DFT results

LAK with a full core hole on r2SCAN geometries run on glassy InGaZnO4, O atom (neighbours Ga at 1.84 Å (which has 5 O), Zn at 1.97 Å (4 O), In at 2.10 Å (4 O)), quenched, defect-free, sample ID 6, 1 eV broadening applied, energy calibrant: measured ZnO peak (remark: not checked against measurements; a learned potential made the glass) finished: X-ray absorption cross-section σ at O K-edge peak 1 of 3 = 0.88 Mb, absolute height of the 2nd of 3 peaks in the oxygen K-edge absorption spectrum = 0.78 Mb, photoabsorption cross-section σ at the 3rd of 3 O K-edge peaks = 0.47 Mb